Calculated properties

Formula; Case; Functional; Remark; F binding energy relative to interstitial F 7.0 Å into a-InGaZnO₄, positive if bound, EF at the VBM of a-InGaZnO₄ [eV]; Binding energy (positive if bound) relative to interstitial F 7.0 Å into the amorphous InGaZnO₄, Fermi level at mid-gap of amorphous InGaZnO₄ [eV]; Energy to release F to an interstitial site 7.0 Å into amorphous InGaZnO₄, Fermi level at the CBM of amorphous InGaZnO₄ [eV]
W on Ga's site with added F near the interface of amorphous SiO2 on amorphous InGaZnO4 (model 2); 2.5 Å into the amorphous InGaZnO4 from interface 1; DFT (r2SCAN); "one site in one model; includes a wider rearrangement of the stack; not checked against measurements"; 0.48; 1.02; 1.02